With r2SCAN+rVV10, we obtain for a single Al atom adsorbed on a suspended 2H-WS$_2$ monolayer (remark: depends on the cell's size; not checked against measurements) a binding energy of the free neutral atom to the sheet (positive if bound) of 1.18 eV.